Simulation summary

| crystal | case | functional | remark | Zn 2p3/2 binding energy (referenced to the vacuum level of the adsorbate-free surface, calibrated to one measured line) [eV] |
|---|---|---|---|---|
| fluorinated wurtzite ZnO(10-10), with 11.9 F per nm² | surface Zn atom (bonded to 2 F and O, and to C of the adsorbate; 1.2 Å below the adsorbate-free surface's top heavy atom) beside reacted AlMe2Cl (split into C2H6Al (on F, O and Zn) and Cl (on Zn)), coverage 0.75 per nm² | HSE06 ΔSCF on r2SCAN+rVV10 geometries | its lab check passed, but had no case like this; the surface is metastable, as it has a lower form; its calibration, in a metal, may not carry over; other products may be lower | 1028.48 |